First-principles data

- clean (110) facet of Mo, reaction [C4H9S]* + Ru(tmm)(CO)3 → [C4H9S]Ru(tmm)(CO)2* + CO (Ru(tmm)(CO)3 = tricarbonyl(trimethylenemethane)ruthenium) at a full inhibitor layer of butanethiol (bound by BuSH → C4H9S* + ½ H2; 5.9 per nm²), 1.54 nm² cell, gas at 10 Pa: transition-state theory on r2SCAN+rVV10 (remark: not checked against measurements; from a constrained structure, not a true saddle; other bonds change too; the final products' energy is unknown; with estimated vibrations) log10 of the net rate per site in s⁻¹, ignoring competing reactions (150 °C) -38.7, log10 of the net rate per site in s⁻¹, ignoring competing reactions (250 °C) -31.8, log10 of the net rate per site in s⁻¹, ignoring competing reactions (350 °C) -27.2
- methylated amorphous SiO2 as a model for SiOCH, with 2.8 Si–CH3 nm⁻² and 1.4 OH nm⁻², reaction butanal → C4H8O(CH3)* (in which the surface's Si-C bond parts, with what it took from the surface in brackets), 1.45 nm² cell, gas at 10 Pa: transition-state theory on r2SCAN+rVV10 (remark: this method missed its lab check on sticking probabilities; one patch of a glass that a learned potential made; the slab may have a lower form; with estimated vibrations) log10 of the net rate per site in s⁻¹, ignoring competing reactions (150 °C) -23.7, log10 of the net rate per site in s⁻¹, ignoring competing reactions (250 °C) -19.4, log10 of the net rate per site in s⁻¹, ignoring competing reactions (350 °C) -16.4, log10 of the net rate per site in s⁻¹, ignoring competing reactions (450 °C) -14.2
- a-Al2O3 slab with 7.2 surface OH per nm², reaction WF6 → WF5* + F* at a full inhibitor layer of bis(dimethylamino)dimethylsilane (bound by SiMe2(NMe2)2 + H* → SiC4H12N* + C2H7N; 1.8 per nm²), 1.11 nm² cell, gas at 10 Pa: transition-state theory on rev-vdW-DF2//r2SCAN+rVV10 (remark: not checked against measurements; a product has no bond to the surface, and might desorb; a surface atom is drawn up, over an unknown barrier; from a constrained structure, not a true saddle; one patch of a glass that a learned potential made; other bonds change too; the slab has a lower form; the top may be a constrained point on the way into the layer; with estimated vibrations) log10 of the net rate per site in s⁻¹, ignoring competing reactions (250 °C) -1.2, log10 of the net rate per site in s⁻¹, ignoring competing reactions (400 °C) -1.0, log10 of the net rate per site in s⁻¹, ignoring competing reactions (550 °C) -1.8
- clean (0001) facet of Ru, reaction Ti(NMe2)4 → Ti(NMe2)3* + NMe2* (Ti(NMe2)4 = tetrakis(dimethylamido)titanium) at a full inhibitor layer of (dimethylamino)trimethylsilane (bound by SiMe3(NMe2) → SiC5H14N* + ½ H2; 1.9 per nm²), 1.57 nm² cell, gas at 10 Pa: transition-state theory on rev-vdW-DF2//r2SCAN+rVV10 (remark: not checked against measurements; from a constrained structure, not a true saddle; the inhibitors move aside, over an unknown barrier; the product can fall back, so it assumes a further step that takes 1 s; the top may be a constrained point on the way into the layer; with estimated vibrations) log10 of the net rate per site in s⁻¹, ignoring competing reactions (150 °C) -21.6, log10 of the net rate per site in s⁻¹, ignoring competing reactions (250 °C) -21.4, log10 of the net rate per site in s⁻¹, ignoring competing reactions (350 °C) -21.2
- a-Si3N4 surface bearing 4.3 NH2 groups and 4.3 NH groups per nm², reaction N-H* + Ru(tmm)(CO)3 → N-Ru(CO)3(tmm·H)* (Ru(tmm)(CO)3 = tricarbonyl(trimethylenemethane)ruthenium) at a full inhibitor layer of hexafluoroacetylacetone (enol) (bound by Hhfac + NH2* → C5HO2F6* + NH3; 1.7 per nm²), 1.16 nm² cell, gas at 10 Pa: transition-state theory on rev-vdW-DF2//r2SCAN+rVV10 (remark: not checked against measurements; from a constrained structure, not a true saddle; its edge-sharing tetrahedra may be unusually reactive; one patch of a glass that a learned potential made; the product can fall back, so it assumes a further step that takes 1 s; the slab has a lower form; with estimated vibrations) log10 of the net rate per site in s⁻¹, ignoring competing reactions (150 °C) -30.1, log10 of the net rate per site in s⁻¹, ignoring competing reactions (250 °C) -26.0, log10 of the net rate per site in s⁻¹, ignoring competing reactions (350 °C) -24.0
- a-HfO2 slab with 6.7 surface OH per nm², reaction O-H* + MoO2Cl2 → O-MoO2Cl* + HCl at a full inhibitor layer of aniline (bound by aniline + OH* → C6H6N* + H2O; 4.2 per nm²), less one molecule per cell,, 1.19 nm² cell, gas at 10 Pa: transition-state theory on r2SCAN+rVV10 (remark: not checked against measurements; a higher saddle may lie on the way; one patch of a glass that a learned potential made; with estimated vibrations) log10 of the net rate per site in s⁻¹, ignoring competing reactions (250 °C) -0.7, log10 of the net rate per site in s⁻¹, ignoring competing reactions (400 °C) -0.8, log10 of the net rate per site in s⁻¹, ignoring competing reactions (550 °C) -0.9
- clean TiN(100), reaction Hf(NMe2)4 → C8H23HfN4* + H* (by C-H scission, on the surface's metal atoms; Hf(NMe2)4 = tetrakis(dimethylamido)hafnium) at a full inhibitor layer of butylphosphonic acid (bound by BuPO3H2 → PC4H10O3* + ½ H2; 5.6 per nm²), 1.78 nm² cell, gas at 10 Pa: transition-state theory on optB88-vdW//r2SCAN+rVV10 (remark: not checked against measurements; a surface atom is drawn up, over an unknown barrier; from a constrained structure, not a true saddle; its electronic state is in doubt; the final products' energy is unknown; with estimated vibrations) log10 of the net rate per site in s⁻¹, ignoring competing reactions (150 °C) -112.9, log10 of the net rate per site in s⁻¹, ignoring competing reactions (250 °C) -92.8, log10 of the net rate per site in s⁻¹, ignoring competing reactions (350 °C) -79.1
- clean (110) facet of W, reaction Si2Cl6 → Si(SiCl3)Cl2* + Cl* at a full inhibitor layer of aniline (bound by aniline → C6H6N* + ½ H2; 2.0 per nm²), 1.48 nm² cell, gas at 10 Pa: transition-state theory on rev-vdW-DF2//r2SCAN+rVV10 (remark: not checked against measurements; from a constrained structure, not a true saddle; other bonds change too; the product can fall back, so it assumes a further step that takes 1 s; with estimated vibrations) log10 of the net rate per site in s⁻¹, ignoring competing reactions (250 °C) -0.5, log10 of the net rate per site in s⁻¹, ignoring competing reactions (400 °C) -0.5, log10 of the net rate per site in s⁻¹, ignoring competing reactions (550 °C) -1.4
- clean (111) facet of Cu, reaction SiMe2(NMe2)2 → SiMe2(NMe2)* + NMe2* (SiMe2(NMe2)2 = bis(dimethylamino)dimethylsilane), 0.88 nm² cell, gas at 10 Pa: transition-state theory on rev-vdW-DF2//r2SCAN+rVV10 (remark: this method missed its lab check on sticking probabilities; a lower path may exist; crowded by its periodic images; the product can fall back, so it assumes a further step that takes 1 s; with estimated vibrations) log10 of the net rate per site in s⁻¹, ignoring competing reactions (150 °C) -14.0, log10 of the net rate per site in s⁻¹, ignoring competing reactions (250 °C) -14.2, log10 of the net rate per site in s⁻¹, ignoring competing reactions (350 °C) -14.3, log10 of the net rate per site in s⁻¹, ignoring competing reactions (450 °C) -14.4
- a-TiO2 slab with 4.1 surface OH per nm², reaction O-H* + Ru(acac)3 → O-Ru(acac)2* + Hacac (Ru(acac)3 = tris(acetylacetonato)ruthenium), 1.46 nm² cell, gas at 10 Pa: transition-state theory on r2SCAN+rVV10 (remark: this method missed its lab check on sticking probabilities; a lower, reacted state exists; an upper limit; one patch of a glass that a learned potential made; the saddle covers only part of the step) log10 of the net rate per site in s⁻¹, ignoring competing reactions (150 °C) -1.6, log10 of the net rate per site in s⁻¹, ignoring competing reactions (250 °C) -1.7, log10 of the net rate per site in s⁻¹, ignoring competing reactions (350 °C) -2.1, log10 of the net rate per site in s⁻¹, ignoring competing reactions (450 °C) -2.4